Task: estimate the LDA result for Sn_In in InLaSc (space group P4/nmm) (1 in 8) (remark: doubtful: it includes the strain energy of another functional's geometry).
Answer: substitution energy -0.78 eV

Q: What does HSE give for the (101̄0) surface plane of cesium dibromoiodide (space group R3̄m) (14.8 Å film)?
A: The calculated band gap E_g is 2.96 eV.

Q: What does MACE-MPA-0 (machine-learned potential) give for Ca_La in GeLa₂MgO₆ (space group R3̄) (1 in 8)?
A: The substitution energy is 1.92 eV.

Task: estimate the r²SCAN result for the (112̄0) surface plane of Cl₆LiPbRb (space group P312) (13.2 Å film).
Answer: specific surface energy 0.24 J m-2